Computed values

Formula, System, Method, Remark, c-axis longitudinal acoustic velocity with piezoelectric stiffening [km/s]
wurtzite-structure GaN containing 33.3 at.% calcium and 16.7 at.% niobium relative to total cations, "stress-free, one quasi-random Ga24Ca16Nb8N48 cell", HSE06 hybrid DFT, not checked against measurements, 4.63
wurtzite-type AlN, (0001) film at +3% biaxial strain, r2SCAN meta-GGA, not checked against measurements, 10.47
wurtzite-structure AlN containing 8.33 at.% gallium and 8.33 at.% yttrium relative to total cations, "stress-free, one quasi-random Al40Ga4Y4N48 cell", DFT (PBEsol), -, 9.49
wurtzite BeO with Mg on 4.17% of the cation sites, "stress-free, one quasi-random Be46Mg2O48 cell", r2SCAN+rVV10, not checked against measurements, 12.38
wurtzite AlN with Zr on 6.25% of the cation sites and compensating vacancies on 2.08% of the cation sites, "(0001) film at -1% biaxial strain, one quasi-random Al44Zr3N48 cell", DFT-LDA, not checked against measurements, 10.18
"vacancy-compensated Ca-doped wurtzite Al0.75Sc0.25N (Ca on 6.25% of cation sites, vacancies on 2.08% of N sites)", "stress-free, one quasi-random Al33Sc12Ca3N47 cell", HSE06 hybrid DFT, -, 8.76
wurtzite-structure GaN containing 25 at.% magnesium and 12.5 at.% tantalum relative to total cations, "stress-free, one quasi-random Ga30Mg12Ta6N48 cell", DFT-LDA, not checked against measurements, 6.73
wurtzite-structure AlN containing 12.5 at.% magnesium and 4.17 at.% molybdenum relative to total cations, "stress-free, one quasi-random Al40Mg6Mo2N48 cell", r2SCAN+rVV10, -, 9.89
wurtzite AlN with Ge on 6.25% of the cation sites and compensating vacancies on 2.08% of the cation sites, "stress-free, one quasi-random Al44Ge3N48 cell", DFT (PBEsol), -, 10.33
wurtzite GaN with Li on 12.5% of the cation sites and Si on 25% of the cation sites, "stress-free, one quasi-random Ga30Si12Li6N48 cell", r2SCAN meta-GGA, not checked against measurements, 8.61
wurtzite-structure GaN containing 33.3 at.% zinc and 16.7 at.% niobium relative to total cations, "stress-free, one quasi-random Ga24Zn16Nb8N48 cell", HSE06 hybrid DFT, not checked against measurements, 6.60
wurtzite-structure AlN containing 25 at.% calcium and 25 at.% germanium relative to total cations, "stress-free, one quasi-random Al24Ca12Ge12N48 cell", DFT (PBEsol), -, 8.13
wurtzite-type AlN with scandium substituted on 8.33% of the cation sites, "stress-free, one quasi-random Al44Sc4N48 cell", DFT-LDA, -, 10.26
wurtzite-structure GaN containing 12.5 at.% lithium and 12.5 at.% niobium relative to total cations, "stress-free, one quasi-random Ga36Li6Nb6N48 cell", HSE06 hybrid DFT, not checked against measurements, 6.25
"w-AlN:La with La at 16.7% of cation sites, located in every other (0001) cation plane", "stress-free, Al40La8N48 cell", r2SCAN meta-GGA, -, 8.90
wurtzite GaN with Li on 2.08% of the cation sites and Si on 4.17% of the cation sites, "stress-free, one quasi-random Ga45Si2LiN48 cell", r2SCAN meta-GGA, not checked against measurements, 8.18
wurtzite-structure AlN containing 16.7 at.% calcium and 16.7 at.% germanium relative to total cations, "stress-free, one quasi-random Al32Ca8Ge8N48 cell", r2SCAN meta-GGA, -, 9.13
wurtzite GaN with Zn on 16.7% of the cation sites and Zr on 16.7% of the cation sites, "(0001) film at +2% biaxial strain, one quasi-random Ga32Zn8Zr8N48 cell", r2SCAN+rVV10, not checked against measurements, 6.80
oxygen-doped wurtzite AlN (6.25% of the anion sites) with 2.08% compensating cation vacancies, "stress-free, Al47N45O3 cell", DFT-LDA, -, 10.74
wurtzite-type GaN with indium substituted on 4.17% of the cation sites, "stress-free, one quasi-random Ga46In2N48 cell", DFT-LDA, not checked against measurements, 8.00
wurtzite Zn0.67Mg0.33O:Ce with 2.08% cation-site substitution and 2.08% of cation sites vacant for charge compensation, "stress-free, one quasi-random Zn30Mg16CeO48 cell", DFT-LDA, not checked against measurements, 6.71
wurtzite-structure GaN containing 16.7 at.% calcium and 16.7 at.% germanium relative to total cations, "stress-free, one quasi-random Ga32Ca8Ge8N48 cell", r2SCAN+rVV10, not checked against measurements, 7.30
wurtzite Al0.75Sc0.25N with Ca on 4.17% of the cation sites and Hf on 4.17% of the cation sites, "stress-free, one quasi-random Al32Sc12Hf2Ca2N48 cell", HSE06 hybrid DFT, -, 8.55
wurtzite-structure AlN containing 8.33 at.% magnesium and 4.17 at.% vanadium relative to total cations, "stress-free, one quasi-random Al42Mg4V2N48 cell", DFT-LDA, -, 10.31